DFT results

r²SCAN+rVV10 gives monoclinic KCr$_{2}$Se$_{4}$ in P2/m a ΔE$_{f}$ of -0.9 eV atom⁻¹. r²SCAN+rVV10 predicts that Au2Cl13 in P-1 has a ΔE$_{f}$ of -0.3 eV atom⁻¹. r²SCAN+U gives trigonal Rb$_{3}$Cd$_{2}$NiF$_{9}$ in P$\bar{3}$m1 a ΔE$_{f}$ of -2.7 eV atom⁻¹. r2SCAN gives orthorhombic ScMnGa in Imma a ΔE$_{f}$ of -0.5 eV atom⁻¹. r2SCAN gives orthorhombic ScZnAl in Imma a ΔE$_{f}$ of -0.5 eV atom⁻¹. r²SCAN+rVV10 gives Ag5AuTe6 in P-1 a ΔE$_{f}$ of 0.0 eV atom⁻¹. r2SCAN gives orthorhombic Cs$_{2}$AgPtO$_{4}$ in Amm2 a ΔE$_{f}$ of -0.9 eV atom⁻¹. r2SCAN gives monoclinic Sc$_{3}$RhSi$_{3}$ in C2/m a ΔE$_{f}$ of -1.0 eV atom⁻¹. r2SCAN predicts that monoclinic Sr$_{3}$CaAg in Cm has a ΔE$_{f}$ of -0.1 eV atom⁻¹. r²SCAN+rVV10 predicts that RbAgScBr5 in C2/c has a ΔE$_{f}$ of -1.6 eV atom⁻¹. r²SCAN+U predicts that Ba2PbPuO6 in Fm-3m has a ΔE$_{f}$ of -2.7 eV atom⁻¹. r2SCAN predicts that orthorhombic Sc$_{2}$Zn$_{3}$ in Cmcm has a ΔE$_{f}$ of -0.4 eV atom⁻¹. r2SCAN predicts that monoclinic KLiAgF$_{6}$ in C2 has a ΔE$_{f}$ of -2.0 eV atom⁻¹. r²SCAN+rVV10 predicts that Rb4Ce3USe8 in #166 has a ΔE$_{f}$ of -1.9 eV atom⁻¹. r2SCAN gives Au8Sn2Si in C2/m a ΔE$_{f}$ of 0.0 eV atom⁻¹. r²SCAN+rVV10 gives trigonal Gd$_{2}$H$_{2}$BrCl$_{3}$ in P3m1 a ΔE$_{f}$ of -2.0 eV atom⁻¹. r²SCAN+rVV10 gives orthorhombic Ba$_{4}$Rh in Cmce a ΔE$_{f}$ of -0.2 eV atom⁻¹. r²SCAN+rVV10 predicts that orthorhombic CaPb$_{3}$S$_{4}$ in Cmmm has a ΔE$_{f}$ of -1.1 eV atom⁻¹. r²SCAN+rVV10 gives tetragonal Sr$_{4}$Ni$_{3}$Bi$_{8}$ in P$\bar{4}$m2 a ΔE$_{f}$ of -0.5 eV atom⁻¹. r2SCAN predicts that Mg2ZnRuO6 in R3 has a ΔE$_{f}$ of -1.9 eV atom⁻¹. r²SCAN+U gives Ca2MnVO6 in P-1 a ΔE$_{f}$ of -2.8 eV atom⁻¹. r2SCAN predicts that tetragonal Cs$_{3}$TiF$_{7}$ in P4/mbm has a ΔE$_{f}$ of -3.4 eV atom⁻¹. r2SCAN gives orthorhombic MnNi$_{3}$Al$_{4}$ in Pmmm a ΔE$_{f}$ of -0.5 eV atom⁻¹. r2SCAN predicts that tetragonal La$_{2}$PdCu$_{4}$Ge$_{3}$ in P$\bar{4}$m2 has a ΔE$_{f}$ of -0.6 eV atom⁻¹. r²SCAN+rVV10 gives NaCeTeSe in R3m a ΔE$_{f}$ of -1.7 eV atom⁻¹. r²SCAN+rVV10 predicts that cubic CaNi$_{4}$Bi$_{12}$ in Im$\bar{3}$ has a ΔE$_{f}$ of -0.1 eV atom⁻¹. r²SCAN+U predicts that monoclinic Ag$_{2}$Ni$_{3}$Cl$_{8}$ in C2/m has a ΔE$_{f}$ of -0.9 eV atom⁻¹. r2SCAN gives tetragonal CaYPt$_{2}$ in P4/mmm a ΔE$_{f}$ of -1.1 eV atom⁻¹. r2SCAN predicts that monoclinic Ag$_{3}$Zn$_{4}$Al$_{2}$ in C2/m has a ΔE$_{f}$ of 0.0 eV atom⁻¹. r2SCAN predicts that tetragonal LaYRh$_{4}$Si$_{4}$ in P4/mmm has a ΔE$_{f}$ of -1.2 eV atom⁻¹. r2SCAN gives SrCaMg4Pt2 in Amm2 a ΔE$_{f}$ of -0.7 eV atom⁻¹. r2SCAN gives monoclinic Sc$_{6}$AgC$_{3}$ in P2$_{1}$/m a ΔE$_{f}$ of -0.5 eV atom⁻¹.